Simulation summary

Within ωB97M-V//ωB97X-D3(BJ), gaseous CuCp(thf) (name: (cyclopentadienyl)(tetrahydrofuran)copper) (remark: not checked against measurements) is found to have a vertical ionization energy of 6.93 eV.
Within r²SCAN+rVV10, the reaction O-Hf(C5H5)(NMe2)2* + H2O → O-Hf(C5H5)(NMe2)(OH)* + HNMe2 (co-reactant's ligand exchange; following O-H* + HfCp(NMe2)3 → O-Hf(C5H5)(NMe2)2* + HNMe2; the grafted Hf is bonded to one O and one OH of the surface) on hydroxyl-terminated hexagonal La2O3(0001) with a surface OH density of 10.0 nm⁻² (1.20 nm² simulation cell) (remark: this method missed its lab check on barriers; includes a rearrangement after desorption; the barrier may be largely the molecule's release from another site) is found to have an overall barrier (largest rise from any state to a later one, desorption included) of 0.22 eV.